Computed values

ordered Ga0.5Al1.5AsBi in P3m1, #156
functional: LDA
DOS within ~0.2 eV of EF: 0.062 states/eV per atom

Al4NPAs2 in Amm2, #38
functional: r2SCAN
volume per atom: 18.6 Å³ per atom

SrV2O6 in C2/m
functional: r2SCAN
calculated band gap: 3.28 eV

W2TiMoTe8 in P-6m2, #187, ε_[11-20] = -0.75%, uniaxial
functional: rVV10
lowest zone-centre optic mode frequency (negative when imaginary): 13.46 cm^-1